Computed values

Q: What does PET-OMat-S (machine-learned potential) give for Co2NiRu (P4/mmm, #123)?
A: The shear modulus (Hill average) is 99.51 GPa, the Young's modulus (Hill average) is 250.7 GPa, the elastic constant C11 is 259.4 GPa, the elastic constant C12 is 131.2 GPa, the elastic constant C13 is 136.9 GPa and the elastic constant C33 is 237.6 GPa.

Task: estimate the r2SCAN meta-GGA result for InGaO3 (R3c).
Answer: shear modulus (Hill average) 81.54 GPa, Young's modulus (Hill average) 213.5 GPa, elastic constant C11 347.2 GPa, elastic constant C12 167.3 GPa and elastic constant C13 108.0 GPa

Q: What does PET-OMat-S (machine-learned potential) give for HfYN2 (P4/mmm, #123)?
A: The shear modulus (Hill average) is 143.4 GPa, the Young's modulus (Hill average) is 348.2 GPa, the elastic constant C11 is 373.2 GPa, the elastic constant C12 is 139.2 GPa, the elastic constant C13 is 91.26 GPa and the elastic constant C33 is 437.4 GPa.

Task: estimate the DFT (PBE) result for CuNa3Br4 (P-43m, #215).
Answer: shear modulus (Hill average) 3.55 GPa, Young's modulus (Hill average) 9.99 GPa, elastic constant C11 20.87 GPa, elastic constant C12 16.57 GPa and elastic constant C44 4.97 GPa

Task: estimate the PET-OMAD-S (machine-learned potential) result for ZrW2MoN4 (P3m1).
Answer: shear modulus (Hill average) 213.2 GPa, Young's modulus (Hill average) 524.3 GPa, elastic constant C11 527.4 GPa, elastic constant C12 185.7 GPa, elastic constant C13 208.9 GPa and elastic constant C33 672.5 GPa

Task: estimate the PBE+D3(BJ) result for NaCl.
Answer: shear modulus (Hill average) 16.66 GPa, Young's modulus (Hill average) 41.76 GPa, elastic constant C11 61.98 GPa, elastic constant C12 11.29 GPa and elastic constant C44 12.50 GPa
In experiments on it, the shear modulus is 14.5 GPa (rock salt, 300 K, Hill average of measured single-crystal elastic constants, Brillouin scattering), the Young's modulus is 39 GPa (rock salt, approximate value), the C11 is 49.47 GPa (cubic, single crystal, 298 K), the C12 is 12.88 GPa (NaCl type, single crystal, 300 K, adiabatic) and the C44 is 12.75 GPa.

Task: estimate the PET-OMAD-S (machine-learned potential) result for Cu3Au-type Pt3Ge.
Answer: shear modulus (Hill average) 62.02 GPa, Young's modulus (Hill average) 171.1 GPa, elastic constant C11 302.7 GPa, elastic constant C12 202.1 GPa, elastic constant C44 71.32 GPa and Poisson's ratio (Hill average) 0.379

Q: What does r²SCAN+rVV10 give for RuP2 (Pnnm) (on the lattice of RuAs2)?
A: The shear modulus (Hill average) is 111.2 GPa, the Young's modulus (Hill average) is 239.1 GPa, the Poisson's ratio (Hill average) is 0.075, the longitudinal speed of sound in a polycrystal is 6.704 km/s and the transverse speed of sound in a polycrystal is 4.544 km/s.